| formula | symmetry | method | DOS at EF [per eV per atom] |
|---|---|---|---|
| Ti | R-3m | r2SCAN meta-GGA | 1.03 |